Sn2GeSe4 (space group C2/m) / hybrid DFT (HSE06) / heat of formation -0.3 eV/atom
ScTaGa (space group P4/nmm), (100) surface plane, d_slab = 9.7 Å / PBEsol+SOC / electron work function 3.7 eV
ordered Pt2Ge0.2Si0.8 (space group C2/m) / SevenNet-l3i5 (machine-learned potential) / average volume per atom 16 Å³/atom
Rb3K3Cd6As5P (space group P31m) / DFT (r2SCAN) (remark: doubtful: the gap is so narrow that the bands may be inverted) / effective mass of electrons 0.03 mₑ
TiVO4 (space group P21/m), P substituting for O (site 4 of 4), 1 in 16 / hybrid DFT (HSE06) (remark: doubtful) / calculated maximum gap around the Fermi energy 2.087 eV
TiPd2 (space group I4/mmm), tin-on-titanium substitution (Sn_Ti), substitution level 1/9 / DFT (r2SCAN) / density of states within about 0.4 eV of the Fermi energy 0.581 states/eV per atom
IrPS3Se (space group C2/m), ultrathin sheet, layer count 2 / rev-vdW-DF2 / electron affinity 4.4 eV
BaFe2Si2 (space group I4/mmm) / PET-OMat-S (machine-learned potential) / Voigt–Reuss–Hill shear modulus 45.63 GPa / VRH Young's modulus 111.7 GPa / C11 167.7 GPa / C12 47.17 GPa / C13 38.79 GPa / C33 72.82 GPa
CsLiMgS2 (space group I-4m2), (100) surface, 6.2 Å film / DFT (r2SCAN) / ionisation energy 4.5 eV
La4YIn5 (space group P4/mmm) / vdW-DF3-opt1 / density of states within about 0.2 eV of the Fermi energy 0.622 states/eV per atom
Ba2SrZn2Ga2 (space group R-3m) / hybrid DFT (HSE06) / calculated band-gap energy 0.0 eV
BeZn4Se3Te2 (space group Imm2) / PET-OMAD-S+D3(BJ) (machine-learned potential) / average volume per atom 23 Å³/atom